{"compound": "(01-1)-oriented Nb2Se9 surface", "space_group": "P-1, triclinic", "system": "terminated by 3 Se over 2 Se", "method": "r2SCAN+rVV10", "shift of the outer Se atoms toward the vacuum, relative to the slab midplane [angstrom]": 0.01}
{"compound": "(210)-oriented simple cubic Sb surface", "system": "terminated by Sb over Sb", "method": "r2SCAN+rVV10", "shift of the outer Sb atoms toward the vacuum, relative to the slab midplane [angstrom]": -0.11}
{"compound": "delafossite CuTaN2", "space_group": "R-3m", "system": "(01-15) surface, ending in half a plane of Cu over TaN2", "method": "r²SCAN", "shift of the outer Cu atoms toward the vacuum, relative to the slab midplane [angstrom]": -0.72}
{"compound": "VSiO3", "space_group": "C2/c", "system": "(110) surface, ending in O over V", "method": "r2SCAN+U", "shift of the outer O atoms toward the vacuum, relative to the slab midplane [angstrom]": 0.01}
{"compound": "(010)-oriented C2H5AgN2O5 surface", "space_group": "P2_1/c, monoclinic", "system": "terminated by Ag over O", "method": "r2SCAN+rVV10", "shift of the outer Ag atoms toward the vacuum, relative to the slab midplane [angstrom]": -0.45}
{"compound": "(210)-oriented rocksalt PbTe surface", "system": "terminated by PbTe over PbTe", "method": "r2SCAN+rVV10", "shift of the outer Te atoms toward the vacuum, relative to the slab midplane [angstrom]": 0.00, "shift of the outer Pb atoms toward the vacuum, relative to the slab midplane [angstrom]": -0.24}
{"compound": "Sr2TmTaO6", "space_group": "P21/c", "system": "(10-1) surface, ending in O over O and O", "method": "r²SCAN", "shift of the outer O atoms toward the vacuum, relative to the slab midplane [angstrom]": -0.35}
{"compound": "(111)-oriented CsCl-type TlSm surface", "system": "terminated by half a plane of Tl over Sm", "method": "r²SCAN", "shift of the outer Tl atoms toward the vacuum, relative to the slab midplane [angstrom]": -0.20}
{"compound": "(001)-oriented Ga4AgCu surface", "space_group": "P4/mmm, tetragonal", "system": "terminated by half a plane of Ag over 2 Ga", "method": "r²SCAN", "shift of the outer Ag atoms toward the vacuum, relative to the slab midplane [angstrom]": -0.45}
{"compound": "(111)-oriented CsCl-type AgF surface", "system": "terminated by half a plane of F over Ag", "method": "r²SCAN", "shift of the outer F atoms toward the vacuum, relative to the slab midplane [angstrom]": -0.27}
{"compound": "(110)-oriented AlGa2Co3 surface", "space_group": "P4/mmm, tetragonal", "system": "terminated by AlGa2Co3 over AlGa2Co3", "method": "r²SCAN", "shift of the outer Ga atoms toward the vacuum, relative to the slab midplane [angstrom]": 0.13, "shift of the outer Al atoms toward the vacuum, relative to the slab midplane [angstrom]": -0.03, "shift of the outer Co atoms toward the vacuum, relative to the slab midplane [angstrom]": -0.01}
{"compound": "ullmannite-type PdSbS", "space_group": "P213", "system": "(100) surface, ending in SbS over Pd", "method": "r²SCAN", "shift of the outer S atoms toward the vacuum, relative to the slab midplane [angstrom]": -0.06, "shift of the outer Sb atoms toward the vacuum, relative to the slab midplane [angstrom]": 0.02}
{"compound": "(11-2)-oriented ScY2La3Te6 surface", "space_group": "C2/m, monoclinic", "system": "terminated by ScY2La3Te6 over ScY2La3Te6", "method": "r2SCAN+rVV10", "shift of the outer La atoms toward the vacuum, relative to the slab midplane [angstrom]": -0.20, "shift of the outer Y atoms toward the vacuum, relative to the slab midplane [angstrom]": -0.29, "shift of the outer Sc atoms toward the vacuum, relative to the slab midplane [angstrom]": -0.35}
{"compound": "NbBO4", "space_group": "I41/amd", "system": "(112) surface, ending in O over O and NbB", "method": "r²SCAN", "shift of the outer O atoms toward the vacuum, relative to the slab midplane [angstrom]": -0.04}
{"compound": "(100)-oriented Hf4Ba5S13 surface", "space_group": "I4/mmm, tetragonal", "system": "terminated by Hf4Ba5S13 over Hf4Ba5S13", "method": "r2SCAN+rVV10", "shift of the outer Ba atoms toward the vacuum, relative to the slab midplane [angstrom]": -0.43, "shift of the outer Hf atoms toward the vacuum, relative to the slab midplane [angstrom]": -0.13}
{"compound": "zircon (ZrSiO4)", "system": "(110) facet, terminated by 2 O over ZrSi", "method": "r²SCAN", "shift of the outer O atoms toward the vacuum, relative to the slab midplane [angstrom]": 0.07}
{"compound": "(010)-oriented ordered Cd0.5Zn0.5Te surface", "space_group": "Cm, monoclinic", "system": "terminated by CdZnTe2 over CdZnTe2", "method": "r2SCAN+rVV10", "shift of the outer Cd atoms toward the vacuum, relative to the slab midplane [angstrom]": -0.52, "shift of the outer Zn atoms toward the vacuum, relative to the slab midplane [angstrom]": -0.60}
{"compound": "(100)-oriented SnI2 surface", "space_group": "C2/m, monoclinic", "system": "terminated by half a plane of Sn over I", "method": "r2SCAN+rVV10", "shift of the outer Sn atoms toward the vacuum, relative to the slab midplane [angstrom]": -0.32}
{"compound": "(001)-oriented PdRb2Se2 surface", "space_group": "Immm, orthorhombic", "system": "terminated by Rb over PdSe2", "method": "r2SCAN+rVV10", "shift of the outer Rb atoms toward the vacuum, relative to the slab midplane [angstrom]": -0.23}
{"compound": "(001)-oriented Sn2PdLa surface", "space_group": "Cmcm, orthorhombic", "system": "terminated by Sn2PdLa over Sn2PdLa", "method": "r²SCAN", "shift of the outer La atoms toward the vacuum, relative to the slab midplane [angstrom]": -0.22, "shift of the outer Pd atoms toward the vacuum, relative to the slab midplane [angstrom]": -0.17, "shift of the outer Sn atoms toward the vacuum, relative to the slab midplane [angstrom]": 0.14}
{"compound": "(010)-oriented FeBi4S7 surface", "space_group": "C2/m, monoclinic", "system": "terminated by FeBi4S7 over FeBi4S7", "method": "r²SCAN", "shift of the outer Fe atoms toward the vacuum, relative to the slab midplane [angstrom]": -0.69}
{"compound": "rooseveltite (BiAsO4)", "system": "(011) facet, terminated by O over O and BiAs", "method": "r²SCAN", "shift of the outer O atoms toward the vacuum, relative to the slab midplane [angstrom]": -0.04}
{"compound": "(100)-oriented Al5AuPtBa surface", "space_group": "Imm2, orthorhombic", "system": "terminated by Al5AuPtBa over Al5AuPtBa", "method": "r²SCAN", "shift of the outer Ba atoms toward the vacuum, relative to the slab midplane [angstrom]": 0.23, "shift of the outer Pt atoms toward the vacuum, relative to the slab midplane [angstrom]": -0.15, "shift of the outer Au atoms toward the vacuum, relative to the slab midplane [angstrom]": -0.07}
{"compound": "(01-11)-oriented La2O2CN2 surface", "space_group": "P-3m1, trigonal", "system": "terminated by O over N", "method": "r²SCAN", "shift of the outer O atoms toward the vacuum, relative to the slab midplane [angstrom]": -0.14}
{"compound": "Ta4Rh5Sb5", "space_group": "I-4", "system": "(110) surface, ending in half a plane of Sb over Rh", "method": "r²SCAN", "shift of the outer Sb atoms toward the vacuum, relative to the slab midplane [angstrom]": -0.17}
{"compound": "MnWO4", "space_group": "P2/c", "system": "(010) surface, ending in 2 O over Mn", "method": "r2SCAN+U", "shift of the outer O atoms toward the vacuum, relative to the slab midplane [angstrom]": 0.01}
{"compound": "(010)-oriented Al2SrSiO3N2 surface", "space_group": "P2_12_12_1, orthorhombic", "system": "terminated by Sr over N (out of AlN), Al (out of AlN) and O", "method": "r²SCAN", "shift of the outer Sr atoms toward the vacuum, relative to the slab midplane [angstrom]": -0.35}
{"compound": "(012)-oriented ordered NiGe0.25Si0.75 surface", "space_group": "P2_1/m, monoclinic", "system": "terminated by GeSi3 over 4 Ni", "method": "r²SCAN", "shift of the outer Si atoms toward the vacuum, relative to the slab midplane [angstrom]": -0.19, "shift of the outer Ge atoms toward the vacuum, relative to the slab midplane [angstrom]": 0.07}
{"compound": "(10-1)-oriented Co2NbZr surface", "space_group": "P2_1/m, monoclinic", "system": "terminated by Co over Zr", "method": "r²SCAN", "shift of the outer Co atoms toward the vacuum, relative to the slab midplane [angstrom]": -0.16}
{"compound": "(011)-oriented Ga2Lu surface", "space_group": "Imma, orthorhombic", "system": "terminated by Ga over Ga and Lu", "method": "r²SCAN", "shift of the outer Ga atoms toward the vacuum, relative to the slab midplane [angstrom]": -0.19}
{"compound": "(110)-oriented perovskite TiFeO3 surface", "space_group": "Pnma, orthorhombic", "system": "terminated by Fe over O and O", "method": "r2SCAN+U", "shift of the outer Fe atoms toward the vacuum, relative to the slab midplane [angstrom]": -0.21}
{"compound": "TbMgSn", "space_group": "I4/mmm", "system": "(110) surface, ending in half a plane of Mg over TbSn", "method": "r²SCAN", "shift of the outer Mg atoms toward the vacuum, relative to the slab midplane [angstrom]": -0.18}